Ir3GaSe5 (P2_1), no spin; r2SCAN+rVV10; density: 10.32 g/cm³; cohesive energy: 4.76 eV/atom; states at Fermi level: 0.15 per eV per atom
PtRh2Zr6 (I422); DFT-r2SCAN; density: 8.76 g/cm³; energy above competing phases: -1 meV/atom; cohesive energy: 6.30 eV/atom; states at Fermi level: 1.27 per eV per atom
Hf4ReCu3 (Im-3m); DFT-PBE; density: 13.16 g/cm³; energy above competing phases: 25 meV/atom; cohesive energy: 5.70 eV/atom; states at Fermi level: 0.70 per eV per atom
Tl2GeB2O6 (R-3m); DFT-r2SCAN; density: 6.56 g/cm³; energy above competing phases: 84 meV/atom; cohesive energy: 5.26 eV/atom
TiCr2N3 (Immm); DFT-PBE; density: 5.91 g/cm³; energy above competing phases: 51 meV/atom; cohesive energy: 5.76 eV/atom; states at Fermi level: 0.40 per eV per atom
NiNbB (Cmcm); DFT-PBE; density: 7.98 g/cm³; energy above competing phases: 4 meV/atom; cohesive energy: 6.59 eV/atom; states at Fermi level: 0.46 per eV per atom
Ca2AuN (Cmcm); DFT-r2SCAN; density: 6.15 g/cm³; energy above competing phases: -38 meV/atom; cohesive energy: 4.01 eV/atom; states at Fermi level: 0.08 per eV per atom
NbCuBa2O6 (Fm-3m); DFT-r2SCAN; density: 6.68 g/cm³; cohesive energy: 5.68 eV/atom